Calculated properties

- In2TeN (space group #74): PBE volume per atom 30.9 Å3/atom
- SnCdMg2O4 (space group #6), at 4 GPa: SevenNet-0+D3(BJ) (machine-learned potential) (remark: doubtful: the cells may differ in a second way, such as a distortion that only some of them made, so their differences needn't come from the stated change) volume per atom 12.1 Å3/atom
- VNbC2 (space group #166): MACE-MPA-0 (machine-learned potential) volume per atom 10.3 Å3/atom
- Pt3PdGeSi3 (space group Pm): PBE volume per atom 15.7 Å3/atom
- CuPt-ordered In2PAs, -0.5% uniaxial strain along [0001]: PBEsol volume per atom 26.7 Å3/atom
- Ni3Ag2 (space group #166): EAM (force field) volume per atom 13.8 Å3/atom
- Ni2RbCs2F7 (space group #139): PBE+U volume per atom 17.1 Å3/atom
- MoVGe2Si2 (space group #22): PBE volume per atom 14.3 Å3/atom
- Sn6Mn6Sc (space group #191), no spin: PBEsol volume per atom 15.9 Å3/atom
- HfZr3O8 (space group Pmm2), +0.8% biaxial strain in the (100) plane: PBE volume per atom 11.6 Å3/atom
- Ba2SrTi3O9 (space group Pmm2), -0.5% uniaxial strain along [100]: SevenNet-l3i5+D3(BJ) (machine-learned potential) volume per atom 12.7 Å3/atom
- VTaS5 (space group #107): PBEsol volume per atom 30.9 Å3/atom
- Li3Ti8O16 (space group P-4m2), -1.5% uniaxial strain along [001]: PBEsol volume per atom 10.7 Å3/atom
- PbSc2SnO6 (space group P4/mmm): PBEsol volume per atom 13.0 Å3/atom
- PtVTe4 (space group #10): PBE+D3(BJ) volume per atom 24.7 Å3/atom
- ZnCd3Se4 (space group #156), +4.5% uniaxial strain along [11-20]: PBEsol volume per atom 26.9 Å3/atom